DFT results

At the r²SCAN + one-dimensional multiphonon theory with HSE06 coupling level, a defect pair of a cadmium atom occupying a gallium lattice site and a missing nitrogen atom in α-GaN (overall spin moment 0 μB when the defect charge is +2, 1 μB when it is +1) (remark: one charge is never the lowest (negative U); other routes probably dominate; such values missed their lab check badly, and real capture can be far faster) shows a direct multiphonon electron capture cross-section at 300 K, charge state +2 of 4.2e-19 cm² and a direct non-radiative multiphonon capture cross-section for holes at 300 K, defect initially in charge state +1 of 1.1e-21 cm². According to r²SCAN + one-dimensional multiphonon theory with HSE06 coupling, a defect pair of a fluorine atom occupying an oxygen lattice site and hydrogen in an interstitial position in baddeleyite-type HfO2 (O sublattice position coordinated by 3 Hf atoms, mean separation 2.08 Å, total spin magnetization 1 μB (charge state +1), 0 μB (charge state 0), metastable state of the +1 defect) (remark: one charge is never the lowest (negative U); one vibration describes it poorly; other routes probably dominate; depends on where the coupling is taken; such values missed their lab check badly, and real capture can be far faster) has a direct multiphonon electron capture cross-section at 300 K, charge state +1 of 8.4e-15 cm². According to HSE06 + one-dimensional multiphonon theory, a missing zinc atom in InGaZnO4 in P2/m (ordered-cation model, N↑ − N↓ equivalent to 0 μB at q = 0 and 1 μB at q = -1, q = 0 not in its lowest-energy configuration but a metastable one) (remark: one charge is never the lowest (negative U); may be a broken-symmetry spin state; the carrier changes its orbital on the way; from an extrapolated curve; near or past the s-wave limit, so it only shows fast capture; such values missed their lab check badly, and real capture can be far faster) has a direct non-radiative multiphonon capture cross-section for holes at 300 K, defect initially in charge state -1 of 6.8e-13 cm², a direct non-radiative multiphonon capture cross-section for holes at 150 K, defect initially in charge state -1 of 1.5e-12 cm², a direct non-radiative multiphonon capture cross-section for holes at 450 K, defect initially in charge state -1 of 4.1e-13 cm², a Cp (300 K, direct multiphonon capture, defect charge q = -1 before capture) of 5.5e-06 cm³/s and a local Arrhenius activation energy of the cross-section for capturing a hole at charge -1, near 300 K of -0.03 eV. At the HISS + one-dimensional multiphonon theory with HSE06 coupling level, Ga on Si's site next to a vacancy of C in 4H-SiC in P63mc (on the hexagonal site of Si and the quasi-cubic site of C, net spin 0 μB at charge +1 and 1 μB at charge 0) (remark: from an extrapolated curve; other routes probably dominate; such values missed their lab check badly, and real capture can be far faster) shows a direct multiphonon electron capture cross-section at 300 K, charge state +1 of 6e-19 cm². At the DD-r²SCAN + one-dimensional multiphonon theory with HSE06 coupling level, lithium in an interstitial position in alpha-quartz SiO2 (overall spin moment 0 μB when the defect charge is +1, 1 μB when it is 0) (remark: one charge is never the lowest (negative U); from an extrapolated curve; other routes probably dominate; such values missed their lab check badly, and real capture can be far faster) shows a direct multiphonon electron capture cross-section at 300 K, charge state +1 of 7.4e-16 cm².